DFT results

[HISS] Ga3Fe5 in Cmmm, ruthenium incorporated on the iron sublattice (site 1 of 3), 20% Ru doping: DOS near E_F (about ±0.4 eV) = 0.262 states/eV per atom, spin polarisation near the Fermi level = -3.43 %, total magnetic moment per cell = 12.7 μ_B, maximum local spin moment = 3.190 μ_B
[r2SCAN] CoMg4 in I4/m: DOS near E_F (about ±0.4 eV) = 0.436 states/eV per atom
[HISS] Ge2Si2C in Cm, neutral carbon vacancy defect (site 1 of 2), 50-atom host supercell: DOS near E_F (about ±0.4 eV) = 0.070 states/eV per atom
[BEEF-vdW] GaCu2Nb in P4/mmm: DOS near E_F (about ±0.4 eV) = 0.537 states/eV per atom
[rVV10] Pt4SnSe10 in P-3m1: DOS near E_F (about ±0.4 eV) = 0.267 states/eV per atom
[r2SCAN] RuKFr2F6 in Fm-3m, neutral francium vacancy defect, 30-atom host supercell (remark: doubtful: the run may have ended in a false, metastable or unconverged electronic or spin state): DOS near E_F (about ±0.4 eV) = 0.277 states/eV per atom, spin polarisation near the Fermi level = -98.65 %
[rVV10] Ti9GeTe17 in R3m: DOS near E_F (about ±0.4 eV) = 0.563 states/eV per atom
[HSEsol] InZn5Zr6 in Immm: DOS near E_F (about ±0.4 eV) = 0.486 states/eV per atom
[LDA] CdSnSTe in Pmmn: DOS near E_F (about ±0.4 eV) = 0.202 states/eV per atom
[r2SCAN] LTO CuLa2O4, potassium incorporated on the lanthanum sublattice, substituted fraction x = 1/8 (remark: doubtful: the average over energy may be far from the value at the Fermi level itself, and can even change the other way): DOS near E_F (about ±0.4 eV) = 0.208 states/eV per atom
[SCAN+rVV10] TaSc8 in I4/mmm, neutral hydrogen interstitial, 27-atom host supercell: DOS near E_F (about ±0.4 eV) = 1.374 states/eV per atom
[r2SCAN-L] ZrRhSn in P-62c, Bi substituting for Sn, 1 in 12: DOS near E_F (about ±0.4 eV) = 0.400 states/eV per atom